bare a-InGaZnO4 surface, surface Ga atom (bonded to H and 3 O; 1.9 Å below the adsorbate-free surface's top heavy atom) beside reacted trisilylamine (split into H8NSi3 (on O and Zn) and H (on Ga)), surface coverage 0.86 nm⁻² by r²SCAN+rVV10 (remark: one small patch, and a learned potential made the glass; other products may be lower) -> bond length d(Ga-H) 1.53 Å, distance from Ga to its nearest bonded O neighbour 1.84 Å, max. Ga-O bond distance 1.91 Å